pristine TiN(100), MoCl5 adsorbed on a full inhibitor layer of butanoic acid (bound by nPrCOOH → C4H7O2* + ½ H2; 5.6 per nm²), less one molecule per cell,, 1.78 nm² cell | r2SCAN+rVV10 (remark: not checked against measurements; it binds more strongly between the inhibitors; the adsorbed precursor is ionized, so this holds only at about one per cell) | molecular adsorption energy (negative if bound) -2.16 eV
α-cristobalite SiO2(101) with 4.9 single silanols per nm², MoCl5 adsorbed on a full inhibitor layer of (dimethylamino)trimethylsilane (bound by SiMe3(NMe2) + H* → SiC3H9* + C2H7N; 2.5 per nm²), less one molecule per cell,, 1.63 nm² cell | optB88-vdW//r2SCAN+rVV10 (remark: not checked against measurements) | molecular adsorption energy (negative if bound) -0.98 eV
bare W(110), bis(cyclopentadienyl)dihydridomolybdenum adsorbed on a full inhibitor layer of butanethiol (bound by BuSH → C4H9S* + ½ H2; 6.1 per nm²), 1.48 nm² cell | rev-vdW-DF2//r2SCAN+rVV10 (remark: not checked against measurements) | molecular adsorption energy (negative if bound) -0.31 eV
hydroxylated monoclinic HfO₂(1̄11) surface with 2.3 terminal and 2.3 bridging OH groups per nm², bis(ethylcyclopentadienyl)ruthenium adsorbed, 1.31 nm² cell | r2SCAN+rVV10 (remark: not checked against measurements) | molecular adsorption energy (negative if bound) -1.15 eV
(2×2)-O/Ru(0001) with 1/4 ML of O at hcp sites, bis(ethylcyclopentadienyl)ruthenium adsorbed on a full inhibitor layer of aniline (bound by aniline → C6H6N* + ½ H2; 4.0 per nm²), less one molecule per cell,, 1.76 nm² cell | optB88-vdW//r2SCAN+rVV10 (remark: not checked against measurements) | molecular adsorption energy (negative if bound) -1.08 eV
Cu(111) (clean surface), bis(diethylamino)silane adsorbed on a full inhibitor layer of butanethiol (bound by BuSH → C4H9S* + ½ H2; 6.1 per nm²), less one molecule per cell,, 1.48 nm² cell | rev-vdW-DF2//r2SCAN+rVV10 (remark: not checked against measurements) | molecular adsorption energy (negative if bound) -0.57 eV